amorphous Al2SiO5, reaction Si-O + NH3 → Si-NH2 + H-O of one molecule with one Si-O bond, at one 1.6 Å bond picked for a low product, with the attacked Si bonded to 4 O, and the leaving O to 1 Si and 1 Al at an angle of 156° to the bond, in the product
functional: r2SCAN+rVV10
remark: a learned potential made the glass; other bonds change too
net Bader charge of the silicon atom under attack: 3.20 e
leaving O Bader charge: -1.51 e
Bader charge of the nitrogen from the molecule: -1.71 e
net atomic charge of the transferred H from Bader analysis: 0.65 e

bare Rh(111), C atom (bonded to 2 H and 2 C; C-C 1.52 Å) of intact adsorbed BuSH, coverage 1.01 per nm²
functional: RPBE ΔSCF on r2SCAN+rVV10 geometries
remark: its lab check passed, but had no case like this; at best metastable, as a reacted form is lower
C 1s BE (vs. E_F, one-point calibration to experiment): 284.58 eV

Br substituting for one Ni atom at a depth of 3.8 Å in Si-terminated NiSi2(111), optimized geometry has Br off its nominal site
functional: rev-vdW-DF2
remark: this method missed its lab check on pure metals
substitution energy with Br referenced to HBr(g) − ½ H2(g) and Ni to ferromagnetic bulk Ni: 5.85 eV

the gas-phase dissociative electron attachment e⁻ + SiCpCl2 → SiCl2 + Cp⁻
functional: ωB97M-V//ωB97X-D3(BJ)
remark: not checked against measurements
thermochemical threshold E_th(0 K): -0.68 eV

initially unpassivated aluminum (111) surface with hydrogen adsorbed to an areal density of 10.9 atoms/nm², A = 0.83 nm² per surface cell
functional: r2SCAN+rVV10
remark: a rebuilt layer, which a real surface needn't reach
mean net atomic charge (Bader) of added H with 2 Al neighbours: -0.88 e
d(H-Al), mean for added H bonded to 2 Al: 1.780 Å

amorphous InGaZnO4 with 1.7 HF nm⁻² adsorbed on the clean surface, removal of one surface atom as ZnF2(g), A = 1.16 nm² per surface cell
functional: RPBE//r2SCAN+rVV10
remark: not checked against measurements; a rebuilt layer, which a real surface needn't reach; an upper bound; one patch of a glass that a learned potential made
removal energy at the easiest site found, with any ligands taken from the surface: 3.08 eV

HF-induced scission of the B–O bond of the anionic complex [BF2(OH)-OH]⁻ in the aqueous phase, reactants plus 3 explicit H2O, etchant conc. 1 M, dissociative mechanism
functional: ωB97M-V/C-PCM//B3LYP-D4
remark: this method missed its lab check; no saddle was found, so a constrained structure stands in for it
Gibbs energy of the first transition state relative to the separated reactants (B-O breaks, 25 °C): 46.9 kJ/mol
free energy of the second transition state (formation of the B–F bond) relative to the isolated reactants at 25 °C: 60.0 kJ/mol

rhombohedral LaAlO3, Sn_{La}
functional: r2SCAN with HSE06 band edges
remark: this method missed its lab check on levels
zero-phonon line for electron capture in charge state +1: 2.73 eV
Franck–Condon relaxation energy on electron trapping by the +1 charge state: 1.62 eV
mean energy of the phonons coupled to electron capture by a center of charge +1: 57 meV
lower limit of the Huang-Rhys parameter for electron capture at q = +1: 28.6
classical electron capture barrier for charge state +1: 0.19 eV
emission FWHM at 300 K for electron capture in charge state +1: 0.80 eV

the aqueous cleavage of the Si-N bond of Si(OH)3-NHSi(OH)3 (a cluster model of silicon nitride) by F⁻, 3 further explicit waters, etchant at 1 mol/L, associative path
functional: PBE0-D3(BJ)/SMD//B3LYP-D4
remark: this method missed its lab check; the change with temperature is unreliable; ωB97M-V's Si-N barriers are far below those from measured etch rates
log10(k_Eyring/s⁻¹) per bond at 80 °C with 1 mol/L etchant: 4.1

YAG (Y3Al5O12) [Ia-3d], Ge_{Y}
functional: r2SCAN with HSE06 band edges
remark: this method missed its lab check on levels
ZPL position for hole capture by a center of charge -1: 3.20 eV
reorganisation energy λ for hole capture by a centre of charge -1: 1.33 eV
⟨ħω⟩ (h⁺ capture, initial q = -1): 46 meV
lower bound to the Huang-Rhys S factor for hole capture at a centre in charge state -1: 29.0
classical barrier height E_b for nonradiative h⁺ capture at q = -1: 0.65 eV
PL band width W(300 K) for hole capture by the -1 state: 0.69 eV

3C-SiC, Co_{Si}
functional: HSE06 hybrid DFT
remark: less sure for a partly filled d or f shell; a charge may not be stable; this method missed its lab check
(−1/−2) level relative to the valence band maximum: 1.94 eV
(−1/−2) level's depth below the conduction band minimum: 0.29 eV

a single Ru adatom on one layer of pseudomorphic Rh on Ru(0001)
functional: RPBE
remark: not checked against measurements; the added element's arrangement is assumed
hopping barrier along the easiest diffusion direction: 0.208 eV

gas-phase dissociative ionization e⁻ + Ge(tBu)Cl3 → GeCl3⁺ + tBu + 2 e⁻
functional: ωB97M-V//ωB97X-D3(BJ)
remark: not checked against measurements
thermochemical threshold E_th(0 K): 11.61 eV

reaction CHFBr2(g) + e⁻ → CHBr2⁻(g) + F(g)
functional: B2GP-PLYP-D3(BJ)//ωB97X-D3(BJ)
remark: not checked against measurements
thermochemical threshold E_th(0 K): 2.89 eV

reaction IrH(PF3)4(g) + 2 SiH3Cl(g) → IrSi(s) + 4 PF3(g) + SiCl2(g) + 7/2 H2(g)
functional: r2SCAN+rVV10//rev-vdW-DF2
remark: this method missed its lab check, putting depositions too far uphill
reaction energy without zero-point or thermal corrections: 3.09 eV
reaction Gibbs energy at 200 °C with all gaseous species at partial pressures of 1 bar: -1.03 eV
reaction Gibbs energy at 300 °C with all gaseous species at partial pressures of 1 bar: -1.80 eV
reaction Gibbs energy at 400 °C with all gaseous species at partial pressures of 1 bar: -2.56 eV

α-Al2O3, Si_{i} diffusion, path: the lowest for long-range travel within one plane, charge 0
functional: GGA-PBEsol
remark: not checked against measurements
lowest principal value of the elastic dipole difference, saddle point minus orientation-averaged ground state (positive = expansive): -31.0 eV
intermediate principal value of the saddle-point elastic dipole tensor relative to the orientation-averaged ground state (positive = expansive): -0.6 eV
maximum eigenvalue of the elastic dipole difference P_saddle − ⟨P_gs⟩, with ⟨ ⟩ the average over orientations (positive = expansive): 12.6 eV